DFT results

## Sn monomer on monolayer MoS2, no chemical reaction with the support
r2SCAN+rVV10 results
remark: this method missed its lab check
binding energy relative to the free atom (positive = bound): 1.19 eV

## the reactant complex of the gas-phase reaction WCl5 + Si(O)(OSiH3)2 → W(OSiCl(OSiH3)2)Cl4, doublet; second reactant: a molecular model of a silanone, which is an Si=O; surface modeled: silica
r2SCAN-D4//ωB97X-D3(BJ) results
remark: not checked against measurements; strong spin-orbit coupling is left out
enthalpy relative to the separated reactants at 298 K: -63.2 kJ mol⁻¹

## SiF2 on the bare cobalt (0001) surface, 1.19 intact molecules per nm²
r2SCAN+rVV10 results
remark: this method missed its lab check; a lower site may have been missed
E_ad (negative values indicate attraction to the surface): -2.70 eV

## gaseous Rh(hfac)(C2H4), name: (ethylene)(hexafluoroacetylacetonato)rhodium
ωB97M-V//ωB97X-D3(BJ) results
rhodium 4d content of the orbital containing the added electron in the relaxed negative ion: 86 %
rhodium 5s content of the orbital containing the added electron in the relaxed negative ion: 9 %
r.m.s. radius of the attached electron's orbital in the geometry-optimised anion: 1.2 Å

## O-precovered Ru(0001) (0.25 ML, hcp sites, 2×2), surface O atom (bonded to 3 Ru, and to Mg of the adsorbate; 0.1 Å above the adsorbate-free surface's top heavy atom) beside intact adsorbed MgCp2, 0.99 nm⁻² coverage
r2SCAN on r2SCAN+rVV10 geometries results
remark: partly dissociated, with a bond stretched by over 18%
initial-state Bader charge of O (no core hole): -1.09 e
final-state Bader charge of O, including the core-hole charge: -0.76 e

## AlN(10-10), with one NH2 on each top Al and one H on each top N, O atom (in C3H9AlNO; bonded to C and Al; accepting 2 H bonds from N) of the adsorbed product of the step N-AlMe(OiPr)* + NH3 → N-Al(NH2)(OiPr)* + CH4 (earlier: AlMe2(OiPr) monomer binds at N-H and loses Me as CH4), coverage 1.08 per nm²
HSE06 ΔSCF on r2SCAN+rVV10 geometries results
remark: not checked against measurements; the product may have lower forms
O 1s core-electron binding energy shift (ΔCEBE) from O bonded to both C and Al in an isolated (CH3)2AlOCH(CH3)2 molecule: -1.42 eV

## clean Si(001)-2×1, reaction BH3(g) → BH2* + H* (dissociative adsorption; BH2 goes to the As atom and H to the Si atom) at the two atoms of one dimer (bare Si and bare As), 2.36 nm² cell
HSE06-D3(BJ)//r2SCAN+rVV10 results
remark: not checked against measurements; its electronic state is in doubt
reaction energy at the most stable site found, from separated reactants to product: -1.15 eV

## TiN (Fm-3m), dissolved Au, rich limits set by the pure elements or spontaneous vacancies, ignoring other compounds
RPBE on r2SCAN geometries results
remark: the same calculation in r2SCAN missed its lab check
Q (V_N mechanism, equilibrium, Ti-rich, from the most stable site): 3.05 eV
N-rich equilibrium activation enthalpy of diffusion via V_N, with its most stable site as the zero of energy: 6.65 eV

## acetic acid adsorbed on bare C54-TiSi2(001), 0.64 intact molecules per nm²
optB88-vdW results
remark: the thin slab distorts; the surface is metastable, as it has a lower form
d_min(O_ads-Ti_surf): 2.18 Å

## Zn and Si co-doped wurtzite AlN (16.7% and 16.7% of cation sites, respectively), cell and ions relaxed to zero stress, single Al32Zn8Si8N48 SQS cell
r2SCAN+rVV10 results
effective coordination number of Al: 3.9
d_mean(Al), bond length: 1.881 Å
effective coordination number of Zn: 3.9
d_mean(Zn), bond length: 2.007 Å
effective coordination number of Si: 3.9
d_mean(Si), bond length: 1.767 Å

## nickel (111) surface, bare before adsorption, with 28.9 × 10¹⁴ H atoms/cm² adsorbed, lateral cell area of 0.62 nm²
RPBE//r2SCAN+rVV10 results
remark: its electronic state is in doubt; r2SCAN+rVV10 missed its lab check on level shifts
work function: 4.85 eV
change in surface work function compared with the surface before modification: -0.07 eV

## Al (Fm-3m), free-standing 1.98 nm diameter [110] nanowire, 55 atoms per repeat, 300 K, current along the wire
PBEsol on rescaled r2SCAN geometries results
remark: not checked against measurements
ballistic conductance G_b with E_F shifted by -0.2 eV: 33.4 G₀
ballistic conductance G_b with E_F shifted by -0.1 eV: 37.9 G₀
ballistic conductance G_b with E_F shifted by +0.1 eV: 37.3 G₀
ballistic conductance G_b with E_F shifted by +0.2 eV: 41.3 G₀